Q: What does transition-state theory on HSE06-D3(BJ)//r2SCAN+rVV10 with a CCSD(T) cluster correction give for the etch step (*O)3SiF + H2O(g) → (*O)2SiF(OH) + *OH (H2O breaking the Si-O back bond) on amorphous SiO2 with 4.1 × 10¹⁴ F atoms/cm² (Si site with initial bond lengths Si-F 1.56 Å and Si-O 1.61, 1.62, 1.64 Å, breaking the 1.62 Å bond, 1.45 nm² cell) (remark: r2SCAN+rVV10 missed its lab check on barriers; one patch of a glass that a learned potential made; one site of one small amorphous model; the surface is metastable, as it has a lower form)?
A: The log10 of the rate of crossing the barrier in s⁻¹ (from the gas at 1 Torr, per free site, 25 °C) is -17.4, the log10 of the rate of crossing the barrier in s⁻¹ (from the gas at 1 Torr, per free site, 250 °C) is -9.2, the log10 of the rate of crossing the barrier in s⁻¹ (from the gas at 1 Torr, per free site, 600 °C) is -4.7, the log10 of the rate constant of crossing the barrier in s⁻¹ (from the adsorbed state, 25 °C) is -10.9 and the log10 of the rate constant of crossing the barrier in s⁻¹ (from the adsorbed state, 250 °C) is -1.4.

Q: What does transition-state theory on r2SCAN+rVV10 give for the reaction B(CH3)3(g) → B(CH3)2* + CH3* (dissociative adsorption; the two halves go to the two atoms of one dimer) at whichever two nearby dimer atoms give the lowest path (bare Ge and bare Ge) on clean Ge(001)-(2×1) surface (surface supercell of 2.56 nm²) (remark: this method missed its lab check on barriers)?
A: The log10 of the rate of crossing the barrier in s⁻¹ (from the gas at 1 Torr, per free site, 300 °C) is -0.5, the log10 of the rate of crossing the barrier in s⁻¹ (from the gas at 1 Torr, per free site, 400 °C) is -0.3, the log10 of the rate of crossing the barrier in s⁻¹ (from the gas at 1 Torr, per free site, 500 °C) is -0.2, the log10 of the rate constant of crossing the barrier in s⁻¹ (from the adsorbed state, 300 °C) is 7.8, the log10 of the rate constant of crossing the barrier in s⁻¹ (from the adsorbed state, 400 °C) is 8.4 and the log10 of the rate constant of crossing the barrier in s⁻¹ (from the adsorbed state, 500 °C) is 8.9.